Calculated properties

Crystal	System	Method	Remark	Energy of the heaped or upright form relative to the flat-lying form [eV]
Zn5 cluster adsorbed on monolayer MoS2	non-reacted adsorption configuration	rev-vdW-DF2	the same calculation in r2SCAN+rVV10 missed its lab check; a larger cell may hold a lower, longer shape	0.12
2-atom zinc cluster on the (111) surface of aluminum	non-reacted adsorption configuration	DFT (PBEsol)	the same calculation in r2SCAN+rVV10 missed its lab check	0.75